DFT results

## K2NiF4-type Sr₂MnO₄ (001), 6.3 Å thick film
r²SCAN results
remark: not the ground state; doubtful
density of states N(E) averaged over approximately EF ± 0.2 eV: 0.041 states/eV per atom
spin polarisation near the Fermi level: 56.98 %

## Al₂PAs [P3m1]
MACE-MPA-0 (machine-learned potential) results
average volume per atom: 22 Å³ per atom